Simulation summary

compound; symmetry; method; Raman efficiency dS/dΩ of the most intense line [×10⁻⁹ per cm per sr]; total Raman scattering efficiency [×10⁻⁹ per cm per sr]
cubic Ir3Fe; Pm-3m, No. 221; r²SCAN; 0; 0
cubic Ru3Ta; Pm-3m, No. 221; r²SCAN; 0; 0
L12 Pd3Fe; -; r²SCAN; 0; 0
cubic GaSc3C; Pm-3m, No. 221; r²SCAN; 0; 0
cubic DyPo; Fm-3m, No. 225; r²SCAN+rVV10; 0; 0
cubic Rh3ZrB; Pm-3m, No. 221; r²SCAN; 0; 0
YHg; Pm-3m; r²SCAN; 0; 0
Sc3GaN; Pm-3m; r²SCAN; 0; 0
L12-ordered AgCu3; -; r²SCAN; 0; 0
cubic MgSc3O; Pm-3m, No. 221; r²SCAN; 0; 0
tetragonal CuCaO2; P4/mmm, No. 123; r²SCAN; 0; 0
rock salt hafnium carbide; -; r²SCAN; 0; 0
L12 Ni3Sn; Pm-3m; r²SCAN; 0; 0
NaCl-type silver fluoride; -; r²SCAN; 0; 0
orthorhombic Cu3Ni; Cmmm, No. 65; r²SCAN; 0; 0
rock salt cadmium telluride; -; r²SCAN+rVV10; 0; 0